## surface-hydroxylated (0001) α-Al₂O₃ (areal density of bridging OH = 15.3 nm⁻²), surface O atom (bonded to 2 Al, and to Hf of the adsorbate; level with the adsorbate-free surface's top heavy atom; one of 2 alike) beside the adsorbed product of the step O-H* + O-Hf(NEtMe)3* → (O)2Hf(NEtMe)2* + HNEtMe (earlier: Hf(NEtMe)4 binds at O-H and loses NEtMe as HNEtMe), adsorbed at an areal density of 0.73/nm²
HSE06 ΔSCF on r²SCAN+rVV10 geometries results
remark: its lab check passed, but had no case like this; the product may have lower forms
O 1s core-level binding energy (CLBE, from the surface's pre-adsorption vacuum level, aligned to one measured peak): 534.05 eV
XPS chemical shift of O 1s from the substrate component: -0.11 eV

## α-cristobalite SiO2(101) with 4.9 single silanols per nm², O atom (in C12H15HfO; bonded to H and Hf; accepting 2 H bonds from O) of the adsorbed product of the step O-Hf(MeCp)2(OMe)* + H2O → O-Hf(MeCp)2(OH)* + MeOH (earlier: Hf(MeCp)2Me(OMe) binds at O-H and loses Me as CH4), coverage 0.61 per nm²
PBEsol ΔSCF on r²SCAN+rVV10 geometries results
remark: its lab check passed, but had no case like this; the product may have lower forms
O 1s core-level binding energy (CLBE, from the surface's pre-adsorption vacuum level, aligned to one measured peak): 537.53 eV
XPS chemical shift of O 1s from the substrate component: -0.42 eV

## amorphous Ta₂O₅ sandwiched between TiN(001) electrodes with 5.2 additional O atoms/nm², O atom (bonded to 2 Ta at 1.81 to 2.03 Å with an angle of 132°; 3.7 Å into the amorphous Ta2O5 from the electrode's outer plane) in a stack
LAK ΔSCF on r²SCAN geometries results
remark: atoms' shifts narrowly missed their lab check; one small model of the interface; the oxide's binding energies are probably too high
O 1s binding energy relative to the Fermi level, calibrated to one measured line: 529.92 eV

## OH-terminated m-HfO₂(1̄11) (terminal OH: 2.3 nm⁻², bridging OH: 2.3 nm⁻²), O atom (in CH3O3S; bonded to S; accepting an H bond from O) of the adsorbed product of the step OH* + MeSO3H → O3SMe* + H2O, adsorbed at an areal density of 0.76/nm²
HSE06 ΔSCF on r²SCAN+rVV10 geometries results
remark: its lab check passed, but had no case like this; the product may have lower forms
O 1s core-level binding energy (CLBE, from the surface's pre-adsorption vacuum level, aligned to one measured peak): 537.30 eV
XPS chemical shift of O 1s from the substrate component: 2.11 eV

## Ir(111)-(2×2) with 0.25 ML of O in fcc sites, O atom (bonded to H and O; donating an H bond to O) of intact adsorbed H2O2, adsorbed at an areal density of 0.98/nm²
RPBE ΔSCF on r²SCAN+rVV10 geometries results
remark: at best metastable, as a reacted form is lower
O 1s binding energy (referenced to the Fermi level, calibrated to one measured line): 531.59 eV